First-principles data

## the reaction CH2NH* → CH2N* + H* on Si-terminated TiSi(210) (axes b < c < a)
rev-vdW-DF2 results
remark: this method missed its lab check
forward barrier Ea,fwd, referenced to the adsorbed reactant: 0.82 eV
transition-state energy referenced to the vapour-phase reactant: -0.87 eV

## thermal ALD of Ru on Ru(10-15) from Ru(C2H5)Cp(CO)2, then O2, then H2, doses: 10 Pa for 2 s then 100 Pa for 10 s then 100 Pa for 10 s, with 5 s purges
a mean-field microkinetic model on rev-vdW-DF2 (worse than guessing on published processes) results
remark: this model missed its lab check; every site acts as a step edge in the model; the precursor already loosens a ligand as it lands; the model has no sink for the precursor's carbon, so any that stays limits growth; no sign that the precursor is stable; the precursor may go on decomposing, so the real window may end far lower; the film may be impure
ALD window upper limit (scan range 50–400 °C): 400 °C

## amorphous carbon-doped silicon oxide (SiCOH) with a methyl/Si molar ratio of two thirds (represented by Si₂₇C₁₈O₄₅H₅₄), reaction Si-O + H2S → Si-SH + H-O of one molecule with one Si-O bond, for one representative 1.62 Å Si–O bond, attacked Si coordinated by 3 O and 1 C, leaving O by 2 Si, Si–O–Si angle 150°
rev-vdW-DF2 on r2SCAN+rVV10 geometries results
remark: barely checked against measurements; the glass is a bond-switching model; probably about 0.2 eV too low, to judge by coupled cluster on molecules
TS energy (relative to the isolated molecule and bare glass): 1.79 eV
energy barrier relative to the most stable pre-reaction complex at the bond: 2.08 eV

## HCl on hydroxyl-covered rutile SnO₂ (110) with μ1-OH and bridging OH densities of 4.7 and 4.7 nm⁻², respectively, coverage 0.78 per nm², reacted: split into Cl (unbound) and H (on O), 1 Cl-H bond opened
HSE06-D3//r2SCAN+rVV10 results
remark: not checked against measurements; depends on the slab's thickness; other products may be lower
reactive chemisorption energy, gas-phase reference (negative = exothermic): -0.85 eV

## α-quartz GeO₂ [P3₁21, No. 152], vacant germanium site, charge -3, spin 1/2, about C1 symmetry, nucleus: O with 2 Ge at 1.73 to 1.89 Å, part of the defect, 3.89 Å from the atom with the most spin
PBEsol on HSE06 geometries results
remark: this charge is never the stable one; another electronic state than HSE06's
isotropic part of the ¹⁷O hyperfine tensor: -0.15 MHz
anisotropic ¹⁷O hyperfine coupling constant b (A∥ = a + 2b): -1.38 MHz
quadrupolar coupling constant χ of oxygen-17: -5.93 MHz
local spin population from Voronoi analysis: 0.009 electrons

## the reaction TiF* + H* → Ti* + HF* on Al-terminated γ-TiAl(110)
rev-vdW-DF2 results
remark: the saddle is only one stage's, and another may be higher; DFT didn't follow the whole path
titanium-fluorine distance in the activated complex (bond being broken): 4.33 Å
forming F-H bond distance at the TS: 0.97 Å
transition-state imaginary-mode wavenumber with immobile slab atoms, sign dropped: 35 cm^-1
net QTAIM charge on the adsorbate in the transition state: 0.35 e
ΔE_ZPE‡ for the forward reaction: 0.04 eV

## diamond cubic Si [Fd3̄m, No. 227], interstitial carbon adjacent to arsenic at a substitutional site, charge -1, Cs symmetry, local vibrational mode: the 2nd highest of 2, mainly a stretch of As-C
r²SCAN results
proportion of the vibrational mode's kinetic energy localised on the carbon of the defect: 0.85
fraction of the mode's kinetic energy on a Si atom 1.82 Å from the defect's C atom: 0.07
squared amplitude of the normalised mass-weighted eigenvector on one As atom at a distance of 1.88 Å from the defect C: 0.06
angle of the mode eigenvector to a ⟨100⟩ axis at the defect's carbon atom: 7 deg

## CH3C(CH2)N adsorbed on Al-terminated Al3Ta(110)
rev-vdW-DF2 results
minimum bond length from adsorbed-species nitrogen to surface aluminum: 1.88 Å
minimum bond length from adsorbed-species nitrogen to surface tantalum: 2.43 Å
maximum C–H bond distance in the adsorbate: 1.11 Å
longest intra-adsorbate C-C bond length: 1.50 Å
d_C–N of the adsorbed species: 1.42 Å

## reaction Ta((CH3)3CN)* → TaN* + CH3C(CH3)CH3* on N-terminated ε-TaN(10-11)
r2SCAN+rVV10//rev-vdW-DF2 results
remark: the same calculation in rev-vdW-DF2 missed its lab check; a lower path, on which other bonds change too, may exist; the barrier may be too low, as DFT didn't follow the whole path
forward barrier Ea,fwd, referenced to the adsorbed reactant: 1.36 eV

## α-cristobalite SiO2(101) with 4.9 single silanols per nm², band of the bend of CH bonded to two C and Ru (mixed with the C-C stretch of CH bonded to two C and Ru; the 4th highest in wavenumber of 5 such; 2 modes per cell) at the reacting site after the step O-H* + RuCp2 → O-Ru(C5H5)* + CpH, 1.6 nm² cell
r2SCAN+rVV10 results
remark: such values missed their lab check in r2SCAN+rVV10; the product may have lower forms
harmonic frequency ω of the band's lowest-frequency mode: 989 cm^-1
upper end of the band's harmonic frequency range: 1011 cm^-1

## Si-O bond breaking in silicon oxynitride (modeled by the cluster SiF₃-OSi(NH₂)₃) by H2O with assistance from H₃PO₄ in aqueous solution, 3 additional explicit water molecules, 1 M etchant, associative pathway, not the lowest path found
r2SCAN-D4/SMD//B3LYP-D4 results
remark: this method missed its lab check; rough, as a constrained structure stands in for a saddle
ΔG‡ at 25 °C (maximum rise in G from the reactants or any prior minimum): 34.4 kJ mol⁻¹

## a-In–Ga–Zn–O with cation ratio In:Ga:Zn = 3:2:1, O atom (bonded to 1 In, 1 Ga and 1 Zn at 1.81 to 2.05 Å), pristine, quenched model 1
HSE06 on r2SCAN geometries results
remark: such values missed their lab check; a learned potential made the glass
oxygen-17 quadrupolar coupling C_Q: 3.82 MHz

## a-In–Ga–Zn–O with cation ratio In:Ga:Zn = 2:2:1, In atom (bonded to 4 O; 3.92 Å from the defect) at interstitial H (charge +1; as a hydroxyl; nearest metals In at 2.5 Å, In at 2.7 Å, In at 2.7 Å, In at 2.7 Å and Zn at 2.7 Å)
LAK on r2SCAN geometries results
remark: such values missed their lab check, which had only other elements; a learned potential made the glass; includes a lasting rearrangement of the glass
¹¹⁵In NQCC (C_Q): -317 MHz

## wurtzite AlN with Li on 4.17% of the cation sites and V on 4.17% of the cation sites, stress-free, one quasi-random Al44Li2V2N48 cell
r2SCAN+rVV10 results
CN_eff(N): 3.9
mean bond length around N: 1.887 Å

## second intermediate in the aqueous cleavage of the Si-O bond of Si(OH)3-OHf(OH)3 (a cluster model of a silicate of Hf) by OH⁻, 3 further explicit waters, etchant at 1 mol/L, associative path; at this point: adduct
ωB97M-V/SMD//B3LYP-D4 results
WBI(Si–O_leaving): 0.44
IAO charge on the central Si atom: 1.86 e
partial charge on the leaving oxygen from intrinsic atomic orbital analysis: -0.83 e

## B4 Ga₀.₇₅Sc₀.₂₅N with 4.17% cation deficiency and 4.17% nitrogen deficiency in the form of charge-compensating vacancies, stress-free, one Ga₃₄Sc₁₂N₄₆ SQS, most favourable unconstrained ferroelectric reversal path identified in a cell of 48 f.u.
HSE06 on r2SCAN+rVV10 geometries results
theoretical band-gap energy (at the transition state): 2.41 eV

## the gas-phase ligand exchange HfF4 + AlCl3 → HfClF3 + AlCl2F
ωB97X-D3(BJ) results
R_Hf–F (reacting bond in reactant 1): 1.90 Å
first-reactant Mayer bond order for the Hf–F bond that undergoes reaction: 0.98
q_Hirshfeld(Hf) in the first reactant: 1.07 e
separation between the Al and Cl atoms of the second reactant's reacting bond: 2.07 Å
MBO of the reacting Al–Cl bond in reactant 2: 1.27
Hirshfeld charge on Al in the second reactant: 0.54 e

## polar orthorhombic ZrO₂, interstitial silicon
DD-RSH-CAM results
remark: a lower state may be missing; this method missed its lab check
(4+/+) level relative to the valence band maximum: 4.88 eV
(4+/+) level's depth below the conduction band minimum: 1.59 eV
(+/0) level relative to the valence band maximum: 5.23 eV
(+/0) level's depth below the conduction band minimum: 1.24 eV

## an isolated pair of neutral Cu and Ir atoms, lowest electronic state found, spin-unrestricted
scalar-relativistic r2SCAN results
⟨S²⟩ value at R = 1.4 Å: 0.00
⟨S²⟩ value at R = 1.5 Å: 0.00
⟨S²⟩ value at R = 1.6 Å: 2.02
⟨S²⟩ value at R = 1.8 Å: 2.02
⟨S²⟩ value at R = 2 Å: 2.02
⟨S²⟩ value at R = 2.2 Å: 2.02

## hexagonal SiC [P6₃mc, No. 186], 4H phase, isotropic tensile stress
r²SCAN results
remark: not checked against measurements
first-peak true stress of the perfect crystal under hydrostatic tensile loading: 40.1 GPa
nominal mean linear strain at the stress peak: 16 %
ideal strength normalized by the triaxial modulus 3B: 0.059

## perovskite SrTiO3 with 1 Zn for Ti and 2 Nb for Ti in 8 formula units, lowest arrangement found, stress-free, space group P1
r2SCAN+rVV10 results
remark: not checked against measurements; functionals give different space groups
mean bond distance around Sr: 2.735 Å
smallest nearest-neighbor distance around Sr: 2.550 Å
CN_eff(Sr): 10.9
maximum atomic displacement of Sr relative to its ideal position: 0.11 Å
mean bond distance around Zn: 2.064 Å
smallest nearest-neighbor distance around Zn: 2.051 Å

## substitutional fluorine impurity (F_O) in amorphous In-Ga-Zn-O of composition In:Ga:Zn = 3:1:2, O site, d(Zn–O) = 1.93, 1.94 Å and d(In–O) = 2.05 Å in the defect-free cell
HSE results
remark: a learned potential made the glass; not checked against measurements; one site in one model
ΔE for filling V_O with ½F₂ (q = 0 → +1, EF = E_CBM, negative if favorable): -4.35 eV
ΔE for filling V_O with ½F₂ (q = +2 → +1, EF = E_CBM, negative if favorable): -4.56 eV

## a-In–Ga–Zn–O with cation ratio In:Ga:Zn = 1:2:1, Ga atom (bonded to 4 O at 1.81 to 1.91 Å), pristine, quenched model 1
LAK on r2SCAN geometries results
remark: such values missed their lab check; a learned potential made the glass
⁷¹Ga quadrupolar coupling constant C_Q: 29.5 MHz

## a-InZnO (In:Zn = 1:3), O atom (neighbours Zn at 1.91 Å (which has 5 O), Zn at 1.99 Å (4 O), Zn at 2.05 Å (4 O), In at 2.11 Å (5 O)), pristine, quenched model 4
r2SCAN ΔSCF results
remark: not checked against measurements; a learned potential made the glass
O 1s XPS binding energy shift vs. the mean over O atoms in the defect-free film: -0.10 eV